DFT results

zinc-blende SiGe [F-43m], P on Ge's site next to a vacancy of Si, an ordered alloy, charge -1, spin 1, about C3v symmetry, nucleus: Ge with 4 Si at 2.40 to 2.42 Å, 4.12 Å from the atom with the most spin, mean of 6 alike | HSE06 (remark: the ground state is unsure; the isotropic part lacks core polarization) | ⁷³Ge isotropic HF parameter a: -4.96 MHz | anisotropic ⁷³Ge hyperfine coupling constant b (A∥ = a + 2b): -0.94 MHz
α-quartz germanium oxide [No. 152], vacancy–vacancy defect pair (VO–VO), charge +1, spin 1/2, about C1 symmetry, nucleus: Ge with 3 O at 1.76 to 1.77 Å and 1 Ge at 2.56 Å, 2.56 Å from the atom with the most spin | r²SCAN on HSE06 geometries (remark: this charge is never the stable one; the isotropic part lacks core polarization) | ⁷³Ge isotropic HF parameter a: -259 MHz | anisotropic ⁷³Ge hyperfine coupling constant b (A∥ = a + 2b): -8.12 MHz
germanium, vacancy–vacancy defect pair (VGe–VGe), at the measured lattice, charge -1, spin 1/2, about Cs symmetry, nucleus: Ge with 3 Ge at 2.48 to 2.50 Å, 3.42 Å from the atom with the most spin | HSE06 (remark: this charge is never the stable one; may be spin-contaminated; the isotropic part lacks core polarization) | ⁷³Ge isotropic HF parameter a: -141 MHz | anisotropic ⁷³Ge hyperfine coupling constant b (A∥ = a + 2b): -7.55 MHz